Calculated properties

With r2SCAN+rVV10, we obtain for CrS2Se6Ti3 in C2/m, No. 12 (orbitals: Cr S Se Ti) a ratio of Ti s PDOS to total DOS at E_F (freestanding layer) of 0.00 % and a Ti d-orbital character of the states at E_F in the freestanding monolayer of 21 %.